Simulation summary

| Compound | Symmetry | Theory | Result | experiment |
|---|---|---|---|---|
| Cs3NiO2(O2)2 | P-1 | r2SCAN+U | density 4.00 g/cm^3; E_compound − E_competing phases 9 meV per atom | - |
| Na2FeIO6 | P21/c | r2SCAN+U | density 4.94 g/cm^3; E_compound − E_competing phases -13 meV per atom | - |
| Ba2Cu2CoO2S2 | I4/mmm | DFT (r2SCAN) | density 5.95 g/cm^3; E_compound − E_competing phases 90 meV per atom; cohesive energy E_c 4.67 eV atom⁻¹ | - |
| SrH2 | P63/mmc | DFT (r2SCAN) | density 3.58 g/cm^3; E_compound − E_competing phases 45 meV per atom; cohesive energy E_c 2.77 eV atom⁻¹ | SrH2 (Pnma): cohesive energy 2.69 eV per atom; SrH2 (distorted PbCl2 type, Pnma): density 3.27 g/cm³ |
| TlIO3 | Pnma | r2SCAN+rVV10 | density 7.06 g/cm^3; E_compound − E_competing phases -2 meV per atom; cohesive energy E_c 3.07 eV atom⁻¹ | TlIO3 (perovskite type): density 6.865 g/cm³ (X-ray cell volume) |
| Ba4P2O | I4/mmm | DFT (r2SCAN) | density 4.68 g/cm^3; cohesive energy E_c 4.21 eV atom⁻¹ | - |
| Cs2Cu4ClF11 | Pnn2 | DFT (r2SCAN) | density 4.52 g/cm^3; E_compound − E_competing phases 18 meV per atom; cohesive energy E_c 3.58 eV atom⁻¹ | - |
| Ag2Ba2Se3 | R-3m | DFT (PBE) | density 5.85 g/cm^3; cohesive energy E_c 3.55 eV atom⁻¹ | - |
| Zn(OH)2·3H2O | P1 | r2SCAN+rVV10 | density 2.46 g/cm^3; cohesive energy E_c 3.60 eV atom⁻¹ | - |
| Cu3InS3 | R-3 | DFT (r2SCAN) | density 5.47 g/cm^3; E_compound − E_competing phases 100 meV per atom; cohesive energy E_c 3.64 eV atom⁻¹ | - |
| KNiO2 | C2/m | r2SCAN+U | density 4.56 g/cm^3 | - |
| Li3CoH6 | R-3 | DFT (PBE) | density 1.86 g/cm^3; E_compound − E_competing phases -72 meV per atom; cohesive energy E_c 2.67 eV atom⁻¹ | - |